Crystal & Space group & System & Theory & Remark & Result \\
\hline
H loss from SiHCH3* to give SiCH3* and H* on Si-terminated C49-TiSi2(021) (a axis shortest, b axis longest) & - & - & rev-vdW-DF2 & not checked against measurements & reaction energy (each species adsorbed separately) -0.45 eV \\
acid–base equilibrium [Ni(NH$_{3}$)$_{2}$(H$_{2}$O)$_{4}$]²⁺ ⇌ H⁺ + [Ni(NH$_{3}$)$_{2}$(OH)(H$_{2}$O)$_{3}$]⁺ in aqueous medium & - & - & ωB97M-V/C-PCM//B3LYP-D4 with no outer waters and a literature proton hydration energy & the same calculation in ωB97M-V/SMD missed its lab check & pKa at 25 °C 10.6 \\
bare TiN(100) & - & reaction [C2F3O2]* + MoO2Cl2 → Cl* + [C2F3O2]MoO2Cl* at a full inhibitor layer of CF3COOH (bound by CF3COOH → C2O2F3* + ½ H2; 5.6 per nm²), 1.78 nm² cell, gas at 10 Pa & transition-state theory on optB88-vdW//r²SCAN+rVV10 & not checked against measurements; from a constrained structure, not a true saddle; the final products' energy is unknown; with estimated vibrations & log10 of the net rate per site in s⁻¹, ignoring competing reactions (250 °C) -33.7; log10 of the net rate per site in s⁻¹, ignoring competing reactions (400 °C) -26.7; log10 of the net rate per site in s⁻¹, ignoring competing reactions (550 °C) -22.1 \\
Hf(NEtMe)4 adsorbed on bare CoSi2(111), ending in a Si-Co-Si trilayer & - & coverage 0.91 per nm², intact & r²SCAN+rVV10 & - & net Bader charge on the adsorbate -0.70 e; work function change on adsorption -2.09 eV \\
alpha-aluminium oxide & R-3c & antimony-for-aluminum substitution, net spin 1 μB at charge -3 and 0 μB at charge -4, in a metastable form at charge -4 & DFT-r2SCAN & one charge is never the lowest (negative U); an unsure charge correction; one charge would lose its carrier to a band; such barriers missed their lab check, and real ones can be far lower & classical capture barrier from the configuration-coordinate curves (electron capture at charge -3) 0.43 eV; Marcus capture barrier (electron capture at charge -3) 0.41 eV \\
the aqueous cleavage of the Si-Si bond of SiH(GeH3)2-SiH3 (a cluster model of SiGe) by HF2⁻ & - & 3 further explicit waters, etchant at 1 mol/L, a second alternative to the lowest path found, associative path & LC-ωPBE-D3(BJ)/SMD//B3LYP-D4 & this method missed its lab check & Gibbs energy barrier at 25 °C (largest rise from the reactants or any minimum reached first) 138.2 kJ/mol \\
breakdown of Al(CH$_{3}$)$_{2}$F already adsorbed on Al/Rh-terminated RhAl(110) into Al(CH$_{3}$)F* and CH$_{3}$* & - & - & rev-vdW-DF2 & this method puts whole depositions too far uphill & reaction energy (each species adsorbed separately) -0.13 eV \\
As-doped Ge (Fd-3m, 6.8×10²⁰ cm⁻³, 1.56 at.% substitutional As) & - & periodic array of neutral dopants, at the undoped r2SCAN lattice, no spin-orbit coupling, conduction band edge taken at L & DFT-r2SCAN & the same calculation in HSE06 missed its lab check; the sampled k-points may miss some valleys & rise of the absorption edge (undoped host with as many electrons in jellium) 0.498 eV; optical effective mass (undoped host with as many electrons in jellium) 0.167 m_e; unscreened plasma energy (undoped host with as many electrons in jellium) 2.38 eV \\